1. double perovskite Ba₂NiOsO₆: r2SCAN+U ρ_calc 7.88 g/cm^3, total density of states (TDOS) at EF 0.60 per eV per atom
2. RbCuFeF7 in I4mm: r2SCAN ρ_calc 3.55 g/cm^3, cohesive energy of the solid 3.87 eV per atom
3. WSBr in F4̄3m: r2SCAN+rVV10 ρ_calc 7.99 g/cm^3, decomposition energy (negative if stable) 22 meV/atom, cohesive energy of the solid 5.03 eV per atom
4. RbTlO in C2/m: r2SCAN+rVV10 ρ_calc 6.83 g/cm^3, cohesive energy of the solid 3.12 eV per atom
5. perovskite gadolinium chromite: r2SCAN+U ρ_calc 7.63 g/cm^3, decomposition energy (negative if stable) -76 meV/atom; vs measured: density = 7.662 g/cm³ (perovskite, from unit-cell volume)
6. Li₃CuSiO₄ in Fmm2: r2SCAN ρ_calc 3.46 g/cm^3, decomposition energy (negative if stable) 136 meV/atom, cohesive energy of the solid 4.88 eV per atom
7. TlInTe₂ (thallium indium ditelluride) in I4̄2d: r2SCAN ρ_calc 6.17 g/cm^3, decomposition energy (negative if stable) 79 meV/atom
8. Fe₂Ni₆N in Fm3̄m: PBEsol ρ_calc 8.54 g/cm^3, total density of states (TDOS) at EF 1.66 per eV per atom
9. BiPdSe in P2₁3: PBE ρ_calc 9.38 g/cm^3, decomposition energy (negative if stable) -5 meV/atom, cohesive energy of the solid 3.32 eV per atom, total density of states (TDOS) at EF 0.43 per eV per atom; vs measured: density = 9.86 g/cm³ (padmaite)
10. Na₂Fe₃SbO₈ in P4₃32: r2SCAN+U ρ_calc 4.57 g/cm^3, decomposition energy (negative if stable) 60 meV/atom
11. Fe₃AlO₆ in R3m: r2SCAN ρ_calc 4.69 g/cm^3, cohesive energy of the solid 5.47 eV per atom
12. CuNi(TeO₃)₂ in P2₁/c: r2SCAN ρ_calc 6.62 g/cm^3, decomposition energy (negative if stable) 56 meV/atom, cohesive energy of the solid 4.01 eV per atom
13. HfTiIr2Sn2 in P-6: r2SCAN ρ_calc 12.85 g/cm^3, cohesive energy of the solid 5.99 eV per atom, total density of states (TDOS) at EF 0.37 per eV per atom
14. CdZn(OH)₄ in Cc: r2SCAN+D4 ρ_calc 4.58 g/cm^3, decomposition energy (negative if stable) 18 meV/atom
15. Na₂ZnS₂ in P4̄m2: r2SCAN ρ_calc 3.01 g/cm^3, decomposition energy (negative if stable) 66 meV/atom, cohesive energy of the solid 3.02 eV per atom
16. Bi₂Ge₃Te₆ in R3̄m: r2SCAN+rVV10 ρ_calc 7.01 g/cm^3, cohesive energy of the solid 3.07 eV per atom; vs measured: density = 7.15 g/cm³ (hexagonal)
17. SmMn₄Al₈ in I4/mmm: r2SCAN ρ_calc 4.77 g/cm^3, decomposition energy (negative if stable) 0 meV/atom, total density of states (TDOS) at EF 0.31 per eV per atom
18. Ca3LuSb3 in R3c: r2SCAN+rVV10 ρ_calc 5.43 g/cm^3, cohesive energy of the solid 4.05 eV per atom
19. BeFeF₄ in Cmcm: r2SCAN+U ρ_calc 3.39 g/cm^3, decomposition energy (negative if stable) 22 meV/atom
20. Lu₂Rh₁₅In₂ in R3̄m: r2SCAN ρ_calc 11.59 g/cm^3, decomposition energy (negative if stable) 150 meV/atom, cohesive energy of the solid 5.22 eV per atom, total density of states (TDOS) at EF 1.19 per eV per atom
21. HfI₃ (hafnium triiodide) in P6₃/mcm: r2SCAN+rVV10 ρ_calc 6.26 g/cm^3, decomposition energy (negative if stable) -39 meV/atom, cohesive energy of the solid 3.76 eV per atom, total density of states (TDOS) at EF 0.33 per eV per atom
22. Dy₃AgC in Pm3̄m: r2SCAN+rVV10 ρ_calc 8.81 g/cm^3, total density of states (TDOS) at EF 1.142 per eV per atom
23. EuPd₂Sn₂ in P4/nmm: r2SCAN ρ_calc 8.82 g/cm^3, decomposition energy (negative if stable) -46 meV/atom, cohesive energy of the solid 4.14 eV per atom, total density of states (TDOS) at EF 0.63 per eV per atom
24. Mo₂O₄F in C2/c: r2SCAN+U ρ_calc 4.12 g/cm^3
25. Cs₃V₂Cl₉ in P6₃/mmc: r2SCAN+U ρ_calc 3.24 g/cm^3, decomposition energy (negative if stable) -30 meV/atom
26. ThO (thorium monoxide) in Fm3̄m: PBE ρ_calc 12.44 g/cm^3, decomposition energy (negative if stable) 300 meV/atom, cohesive energy of the solid 7.31 eV per atom, total density of states (TDOS) at EF 0.43 per eV per atom
27. CrTiO₄ in Pmn2₁: r2SCAN+U ρ_calc 4.17 g/cm^3, decomposition energy (negative if stable) 86 meV/atom, total density of states (TDOS) at EF 0.08 per eV per atom
28. EuYbAs in I4/mmm: r2SCAN ρ_calc 8.13 g/cm^3, decomposition energy (negative if stable) -7 meV/atom, cohesive energy of the solid 3.54 eV per atom, total density of states (TDOS) at EF 0.63 per eV per atom
29. CoSbO4 in P-421m: r2SCAN+U ρ_calc 6.27 g/cm^3, decomposition energy (negative if stable) 32 meV/atom
30. La₂SI₂ in P3̄m1: PBE ρ_calc 4.99 g/cm^3, decomposition energy (negative if stable) -61 meV/atom, cohesive energy of the solid 4.62 eV per atom, total density of states (TDOS) at EF 0.31 per eV per atom
31. Sr2CoRh3Si4 in P-4m2: r2SCAN ρ_calc 6.16 g/cm^3, decomposition energy (negative if stable) 15 meV/atom, cohesive energy of the solid 5.17 eV per atom, total density of states (TDOS) at EF 0.29 per eV per atom
32. TbMn₂Si₂ in I4/mmm: PBE ρ_calc 6.85 g/cm^3, decomposition energy (negative if stable) -73 meV/atom, total density of states (TDOS) at EF 0.50 per eV per atom